With HSE06 on r2SCAN geometries, we obtain for an In atom (bonded to 6 O at 2.12 to 2.65 Å) in amorphous indium-gallium oxide (2:1 In:Ga) (defect-free, quenched sample 8) (remark: such values missed their lab check, which had only other elements; a learned potential made the glass) a nuclear quadrupole interaction constant C_Q(¹¹⁵In) of -263 MHz.